Simulation summary

crystal, symmetry, system, method, remark, formation energy per atom [eV atom⁻¹]
GaAl2AsSb2, I-4m2, -, r2SCAN meta-GGA, -, -0.3
Bi4GeSe8Sn, Cm, "sheet, 1 layer", PET-MAD-S 1.6+D3(BJ) (machine-learned potential), -, -0.3
As2K4Pd, R-3m, -, HSE06 hybrid DFT, doubtful: it includes the strain energy of another functional's geometry, -0.4
AgMgSc4, P4/mmm, -, r2SCAN meta-GGA, -, -0.1
CuPt2Y, I4/mmm, -, DFT (PBEsol), -, -0.7
AgAuCu2, Pmmm, -, HSE06 hybrid DFT, doubtful: it includes the strain energy of another functional's geometry, 0.0
Ag5AuCu, P2/m, -, DFT (PBEsol), -, 0.0
ZrTaSi, I4/mmm, -, r2SCAN+SOC, -, -0.8
As4Cd6K3P2Rb3, C2/m, -, DFT (PBEsol), -, -0.4
Ca2GeSiSr2, Imma, -, DFT-LDA, doubtful: it includes the strain energy of another functional's geometry, -0.5
Mg2MnCoNi4N2, I4/mmm, -, DFT (PBEsol), not the ground state, -0.3
N4TaZr4, I4/m, -, DFT-LDA, doubtful: it includes the strain energy of another functional's geometry, -1.9